delafossite CuRhO$_2$(01$\bar{1}$5), half a plane of RhO$_2$ termination above Cu | r²SCAN | surface energy 1.60 J/m2